DFT-LDA predicts that Zn substituting for Cu in Cu2GeS3 (Imm2) (1 in 10) has a DOS near EF (about ±0.4 eV) of 0.127 states/eV per atom. PBEsol+SOC predicts that a neutral missing strontium atom in orthorhombic SrAl2S4 (Cccm, No. 66) (simulation box of 28 atoms) has a net spin magnetization integrated over the cell of 1.991 μB, a maximum spin magnetic moment on a single atom of 0.351 μB and a maximum absolute local orbital moment of 0.010 μB. r²SCAN predicts that a (100)-oriented film of CaRuSn (slab thickness of about 9 Å, surface indexed in the ordered cell) has a DOS near EF (about ±0.2 eV) of 0.520 states/eV per atom. GGA-PBEsol gives a neutral Sb vacancy in Na2AgSbCl6 (R3) (40-atom cell) a calculated maximum gap around the Fermi energy of 2.048 eV and a calculated energy of the lowest unoccupied state relative to the highest occupied state of 0.000 eV. DFT-LDA gives IrPd7 (Fm-3m) a DOS near EF (about ±0.4 eV) of 1.669 states/eV per atom. HSE06+D3 predicts that an isolated sheet of monoclinic MgMoO4 (C2/c, No. 15) (1 monolayer) has an EA of 4.30 eV. r²SCAN predicts that MgCd3Zn2Se6 (Cm) has a me* of 0.13 m₀. HSE12 predicts that a copper substitutional on magnesium (site 2 of 2) in orthorhombic Mg3Zn5O8 (Fmm2, No. 42) (substitution level 1/6) has a calculated maximum gap around the Fermi energy of 3.544 eV, a calculated energy of the lowest unoccupied state relative to the highest occupied state of 3.544 eV, a net spin magnetization integrated over the cell of 1 μB and a maximum spin magnetic moment on a single atom of 0.790 μB. rMS-RPBEl predicts that a neutral native aluminum interstitial in tetragonal Sc12TiAl3 (P4/mmm, No. 123) (simulation box of 32 atoms) has a DOS near EF (about ±0.4 eV) of 1.206 states/eV per atom. PET-OMAD-S (machine-learned potential) gives rhombohedral Hf5N4(10-11) (R-3m, No. 166) (11.0 Å thick film) (remark: doubtful: the cells may differ in a second way, such as a distortion that only some of them made, so their differences needn't come from the stated change) a surface energy γ of 2.26 J/m2. HSE06+D3 gives an isolated sheet of monoclinic InClBr2 (C2, No. 5) (1 monolayer) a calculated smallest valence-to-conduction band gap at the same k-point of 4.580 eV. GGA-PBEsol gives a neutral missing indium atom (site 2 of 2) in monoclinic In2GaAl3N6 (Pm, No. 6) (simulation box of 24 atoms) a net spin magnetization integrated over the cell of 3 μB and a maximum spin magnetic moment on a single atom of 0.576 μB. GGA-PBEsol predicts that a neutral manganese antisite on the rhodium site (site 1 of 2) in tetragonal Ti2MnFeRh2Al2 (P-4m2, No. 115) (32-site supercell, all Δμ = 0 relative to the elemental phases) has a formation energy E_f of 1.33 eV. r²SCAN predicts that tetragonal FeCo5Zn2(100) (I4/mmm, No. 139) (7.9 Å thick film) has a magnetic moment of 1.38 Bohr magnetons per atom. r²SCAN+D3(BJ) gives an isolated sheet of tetragonal UNI (P4/nmm, No. 129) (1 monolayer) a cleavage energy of 0.31 J/m2. BEEF-vdW predicts that the (001) surface of CaSe2O5 (C2/c) (13.4 Å film) has an ionization potential of 6.78 eV. GGA-PBEsol gives the (11-20) surface of InGaF6 (R-3) (7.8 Å film) a surface energy γ of 0.70 J/m2. r²SCAN predicts that a cadmium substitutional on molybdenum in majindeite (Mg2Mo3O8) (substitution level 1/6) (remark: doubtful: this method may have relaxed the cell to another structure than the given one) has a substitution energy of 3.29 eV. r²SCAN gives LuAg2O4 (I41/a) a calculated density of 8.816 g/cm^3, a nearest-neighbor distance averaged over all atoms of 2.103 angstrom, a length of lattice vector a of 5.859 angstrom, a lattice constant c of 9.980 angstrom and a mean Lu–neighbor distance (8 nearest neighbors) of 2.356 angstrom. HSE predicts that a neutral scandium antisite on the indium site in tetragonal ScZr9In2 (P4/mmm, No. 123) (simulation box of 24 atoms) has a DOS near EF (about ±0.4 eV) of 0.886 states/eV per atom. r²SCAN+SOC gives the (110) surface of VPt (P4/mmm) (13.2 Å film) a DOS near EF (about ±0.2 eV) of 0.893 states/eV per atom. HSE gives tetragonal Mg2Pd3Zn(110) (P4/mmm, No. 123) (8.4 Å thick film) a work function of 4.02 eV. GGA-PBEsol gives the (11-20) surface of PrAlH6 (R-3m) (6.3 Å film) an EA of 4.13 eV. DFT-LDA predicts that the (010) surface of CoFe (Cmme) (4.0 Å film) (remark: doubtful: it includes the strain energy of another functional's geometry) has a surface energy γ of 3.03 J/m2. r²SCAN gives a neutral missing aluminum atom in monoclinic Pd3Au2Al (C2/m, No. 12) (36-site supercell, all Δμ = 0 relative to the elemental phases) a formation energy E_f of 3.04 eV. GGA-PBEsol predicts that a neutral gold antisite on the titanium site in tetragonal TiNbAu (P4/nmm, No. 129) (simulation box of 24 atoms) has a DOS near EF (about ±0.4 eV) of 0.847 states/eV per atom. r²SCAN predicts that an antimony substitutional on selenium (site 1 of 3) in monoclinic Cd4Se3Te (Pc, No. 7) (substitution level 1/12) (remark: doubtful) has a net spin magnetization integrated over the cell of 0.167 μB and a maximum spin magnetic moment on a single atom of 0.042 μB. HSE gives a neutral Cu interstitial in RbCa2Cl5 (Immm) (32-atom cell, from the pure elements) a formation energy E_f of 3.33 eV. GGA-PBEsol gives a neutral missing indium atom (site 1 of 2) in tetragonal CaIn6Sn (P4/mmm, No. 123) (32-site supercell, all Δμ = 0 relative to the elemental phases) (remark: doubtful) a formation energy E_f of 0.74 eV. mTASK gives a neutral oxygen interstitial in monoclinic Sc2InHf2N5 (C2/m, No. 12) (simulation box of 30 atoms) a DOS near EF (about ±0.4 eV) of 0.175 states/eV per atom. HSE predicts that triclinic Ni12AlAgCu2 (P-1, No. 2) has a calculated band gap of 0.00 eV. GGA-PBEsol gives a selenium substitutional on tellurium in tetragonal Pd2MnTe4 (I41/amd, No. 141) (substitution level 1/16) a DOS near EF (about ±0.4 eV) of 0.656 states/eV per atom, a spin polarization near EF of -11.66 %, a net spin magnetization integrated over the cell of 10.23 μB and a maximum spin magnetic moment on a single atom of 3.164 μB.